Formula  Case  Functional  Remark  Quadrupole coupling C_Q of ⁶⁷Zn [MHz]  Field-gradient asymmetry η
amorphous InGaZnO4 quenched at 270 K/ps  Zn atom (bonded to 4 O; 2.49 Å from the defect) at interstitial H (charge +1; as a hydroxyl; nearest metals Ga at 2.5 Å, Zn at 2.5 Å, Ga at 2.7 Å, Ga at 3.4 Å and In at 3.4 Å)  r2SCAN  such values missed their lab check; a learned potential made the glass  -21.1  0.71